When Cu4KSe4 in Cmmm is calculated with PBEsol, quasi-harmonic to first order, the average linear thermal expansion coefficient at 300 K (PBEsol) is 25.0 ppm/°C, the average Grüneisen parameter at 300 K (PBEsol) is 0.83, the a-axis thermal expansion coefficient at 300 K (PBEsol) is 19.9 ppm/°C, the b-axis coefficient of thermal expansion α_b at 300 K calculated with PBEsol is 33.9 ppm/°C and the PBEsol linear thermal expansion coefficient along the c axis at 300 K is 21.3 ppm/°C.
We ran HSE06 on Cs2GeMgSn3 in R3m and found that its theoretical E_g (direct) is 1.08 eV.
We ran r2SCAN on Ba2Sb4Th in C2/m and found that its mean atomic volume is 39 Å³ per atom.
When Ca2Sn in Pnma is calculated with r2SCAN, the density is 3.45 g/cm3, the formation energy ΔE_cp relative to the most competing phases is -64 meV atom⁻¹ and the cohesive energy per atom is 3.24 eV/atom. In the lab, it shows a density of 3.47 g/cm³ (single crystal, 273 K).